First-principles data

## Ti2FeRh5B2 (P4/mbm), neutral Rh vacancy (4-fold site), 40-atom cell, from the pure elements
DFT-PBEsol results
ΔEf: 2.00 eV